Calculated properties

1. rhombohedral Ca4Pt3 in R-3m, (0001) surface, slab thickness = 7.9 Å: HSE06 mean density of states in a window of roughly ±0.2 eV centred on E_F 0.248 states/eV per atom
2. trigonal W2TiMoS8 in P3m1, bismuth substitutional on molybdenum, 1 out of 4: rVV10 mean density of states in a window of roughly ±0.4 eV centred on E_F 0.268 states/eV per atom
3. MgY4Te5 in I4/m: r2SCAN mean density of states in a window of roughly ±0.4 eV centred on E_F 0.569 states/eV per atom
4. rhombohedral ordered MoSe1.75S0.25 in R3m, 2D sheet, thickness of 2 layers: rev-vdW-DF2 (remark: doubtful) E_vac − E_VBM 5.34 eV